Simulation summary

binary-encounter-Bethe (BEB) theory on G0W0 levels//ωB97X-D3(BJ) gives gaseous GeCl2(NMe2) (name: dichloro(dimethylamido)germanium) (remark: not checked against measurements) a total electron-impact ionization cross section at 10 eV of 0.200 Å², a total electron-impact ionization cross section at 12 eV of 0.773 Å², a total electron-impact ionization cross section at 15 eV of 2.99 Å², a total electron-impact ionization cross section at 20 eV of 7.34 Å², a total electron-impact ionization cross section at 30 eV of 13.4 Å² and a total electron-impact ionization cross section at 50 eV of 18.0 Å². binary-encounter-Bethe (BEB) theory on G0W0 levels//ωB97X-D3(BJ) gives gaseous ZnMe(nPr) (name: methyl(propyl)zinc) (remark: not checked against measurements) a total electron-impact ionization cross section at 10 eV of 0.150 Å², a total electron-impact ionization cross section at 12 eV of 0.585 Å², a total electron-impact ionization cross section at 15 eV of 2.23 Å², a total electron-impact ionization cross section at 20 eV of 5.59 Å², a total electron-impact ionization cross section at 30 eV of 10.5 Å² and a total electron-impact ionization cross section at 50 eV of 14.5 Å². binary-encounter-Bethe (BEB) theory on G0W0 levels//ωB97X-D3(BJ) predicts that gaseous ReOCl2 (name: dichlorooxorhenium) (remark: not checked against measurements) has a total electron-impact ionization cross section at 10 eV of 0.179 Å², a total electron-impact ionization cross section at 12 eV of 0.603 Å², a total electron-impact ionization cross section at 15 eV of 1.95 Å², a total electron-impact ionization cross section at 20 eV of 5.11 Å², a total electron-impact ionization cross section at 30 eV of 9.22 Å² and a total electron-impact ionization cross section at 50 eV of 12.5 Å². binary-encounter-Bethe (BEB) theory on G0W0 levels//ωB97X-D3(BJ) gives gaseous S(NH2)2 (name: diamidosulfur) (remark: not checked against measurements) a total electron-impact ionization cross section at 10 eV of 0.159 Å², a total electron-impact ionization cross section at 12 eV of 0.859 Å², a total electron-impact ionization cross section at 15 eV of 2.06 Å², a total electron-impact ionization cross section at 20 eV of 4.00 Å², a total electron-impact ionization cross section at 30 eV of 6.85 Å² and a total electron-impact ionization cross section at 50 eV of 9.14 Å².